DFT results

amorphous In-Ga-Zn oxide (In:Ga:Zn = 1:4:1), O atom (bonded to 1 In, 2 Ga and 1 Zn; 3.99 Å from the defect) at an O vacancy (charge 0; the missing O was bonded to 3 In and 1 Ga; nearest metals Ga at 1.6 Å, In at 1.8 Å, In at 2.6 Å, In at 2.7 Å and Ga at 3.2 Å) | r2SCAN (remark: such values missed their lab check; a learned potential made the glass) | ¹⁷O quadrupole coupling constant (C_Q) 2.53 MHz | η<sub>Q</sub> 0.47
amorphous GaZnO_x (Ga/Zn = 1/1), O atom (bonded to 3 Ga at 1.86 to 1.89 Å), defect-free, melt-quenched sample 6 | r²SCAN with semicore states (remark: such values missed their lab check; a learned potential made the glass) | ¹⁷O quadrupole coupling constant (C_Q) 6.00 MHz
amorphous InGaO_x (In/Ga = 1/1), O atom (bonded to 2 In and 1 Ga at 1.81 to 2.17 Å) (the higher in coupling of 2 such), defect-free, melt-quenched sample 7 | r²SCAN with semicore states (remark: such values missed their lab check; a learned potential made the glass) | ¹⁷O quadrupole coupling constant (C_Q) 5.42 MHz
amorphous In-Zn oxide (In:Zn = 2:1), O atom (bonded to 3 In; 2.75 Å from the defect) at an O vacancy holding one H (charge -1; as H on metal; the missing O was bonded to 3 In; nearest metals In at 1.7 Å, In at 2.3 Å, In at 2.5 Å, In at 3.0 Å and In at 3.0 Å) | r2SCAN (remark: such values missed their lab check; a learned potential made the glass; the structure isn't a minimum in HSE06; it may ionize in a larger cell; metals trap two of the electrons, and in HSE06 such forms are almost never as stable as charge +1) | ¹⁷O quadrupole coupling constant (C_Q) 5.34 MHz | η<sub>Q</sub> 0.13